r²SCAN predicts that SrPd$_9$As$_2$P$_3$ (space group P6$_3$/mmc) has a calculated density of 8.14 g/cm³, a decomposition energy (negative if stable) of 41 meV atom⁻¹, an atomisation energy per atom of 4.22 eV atom⁻¹ and a DOS at the Fermi level of 0.49 per eV per atom.